Q: What does optB88-vdW//rev-vdW-DF2 give for CH3CH2I* on Mo(110) at an EtCp precoverage of 2.3 nm⁻² (1.75 nm² cell) (remark: the same calculation in rev-vdW-DF2 missed its lab check on clean surfaces; the clean surface's cell may differ in width)?
A: The adsorption energy relative to that on the clean surface (positive = destabilized) is 0.56 eV.

Q: What does optB88-vdW//rev-vdW-DF2 give for SiHCl3 adsorbed at 0.7 iPr-DAD nm⁻² precoverage on the Si-terminated CoSi2(111) surface (1.49 nm² cell, iPr-dad: 1,4-diisopropyl-1,4-diazabutadiene) (remark: the same calculation in rev-vdW-DF2 missed its lab check on clean surfaces; the clean surface's cell may differ in width)?
A: The adsorption energy relative to that on the clean surface (positive = destabilized) is -0.14 eV.

Q: What does optB88-vdW//rev-vdW-DF2 give for IrCp(CO)2 adsorbed on Ir(211) precovered with 1.6 (Cp) per nm² (1.82 nm² cell) (remark: the same calculation in rev-vdW-DF2 missed its lab check on clean surfaces; an adsorbate's ring lies on the surface, and has nearly left its metal; a pose with a barely broken bond is lower; an adsorbed state may be short-lived; it may split as it lands)?
A: The adsorption energy relative to that on the clean surface (positive = destabilized) is 0.12 eV.

Q: What does RPBE//rev-vdW-DF2 give for CH2OH on ruthenium(10-15) with a chd precoverage of 1.2 per nm² (1.69 nm² cell, chd: 1,3-cyclohexadiene) (remark: the same calculation in rev-vdW-DF2 missed its lab check on clean surfaces; the clean surface's cell may differ in width)?
A: The adsorption energy relative to that on the clean surface (positive = destabilized) is 0.33 eV.

Q: What does rev-vdW-DF2 give for SiH3Cl* on Si-terminated TaSi2(10-12) precovered with 11.8 Si*/nm² (1.53 nm² cell) (remark: this method missed its lab check on clean surfaces; it may split as it lands; it binds differently on the clean surface)?
A: The adsorption energy relative to that on the clean surface (positive = destabilized) is 0.53 eV.

Q: What does r2SCAN+rVV10//rev-vdW-DF2 give for (CH3)3CNH2 adsorbed on Rh(111) precovered with 1.9 (EtCp) per nm² (1.57 nm² cell) (remark: the same calculation in rev-vdW-DF2 missed its lab check on clean surfaces; the slab's lower magnetic state isn't used; the clean surface's cell may differ in width)?
A: The adsorption energy relative to that on the clean surface (positive = destabilized) is 0.39 eV.

Task: estimate the RPBE//rev-vdW-DF2 result for SiH3N(CH3)2(ads) on Si-terminated t-WSi2(112) (Cl precoverage = 8.0 nm⁻²) (1.24 nm² cell) (remark: the same calculation in rev-vdW-DF2 missed its lab check on clean surfaces; the surface itself rearranges; the layer has a lower arrangement that the search missed; may include a further rebuilding of the surface; it binds differently on the clean surface).
Answer: adsorption energy relative to that on the clean surface (positive = destabilized) 0.51 eV